Simulation summary

brookite TiO2 (Pbca), +6.75% shear strain between [100] and [001] | AM05 | theoretical smallest direct gap 2.364 eV [measured: unstrained TiO2 (brookite, Pbca): band gap = 3.0 eV]
tetragonal LaLuNb2S8 (I-4) | HSE | theoretical band-gap energy 1.76 eV
orthorhombic Sc2HfO (Cmmm) | HSE | theoretical band-gap energy 0.00 eV
Al3P2As (P63mc) | HSE | theoretical smallest direct gap 2.831 eV | harmonic average of the effective mass of holes over crystal directions 0.361 m₀
orthorhombic Cd3Hg3SeTe5 (Pmm2) | OFR2 (remark: doubtful: it includes the strain energy of another functional's geometry) | ΔH_f -0.33 eV/atom
Ir2Ni (P-3m1), -2% uniaxial strain along [11-20] | r²SCAN | magnetic moment per atom 0.20 μB/atom
InAsS4 (I-4) | LDA | ΔH_f -0.30 eV/atom
trigonal CaVZnF6 (P312) | GGA-PBEsol | minimum optical phonon frequency ω_min at the Γ point (imaginary modes negative) 111.3 1/cm
trigonal Sn2GeSe3 (P3m1) | SOGGA11 (remark: doubtful) | ν_VRH 0.298 | longitudinal sound velocity v_l (polycrystalline) 4.289 km s⁻¹ | transverse acoustic velocity v_T in polycrystalline form 2.302 km s⁻¹ | Debye temperature derived from elastic moduli 265.3 K
Na2HgSiSSe3 (Cm) | r²SCAN | average distance from the Na site to its 2 nearest neighbors 2.858 Å
Sc3In2GaN6 (Amm2) | SevenNet-l3i5 (machine-learned potential) | minimum optical phonon frequency ω_min at the Γ point (imaginary modes negative) -74.12 1/cm
tetragonal ScHfP2 (P4/mmm) | r2SCAN+SOC | average DOS within approximately ±0.2 eV of the Fermi level 0.314 states/eV per atom | average electron speed at the Fermi level 7.751 10⁵ m/s